At the vdW-DF level, LaSeO (space group Cmce) shows a volume per atom of 22.4 Å^3/atom.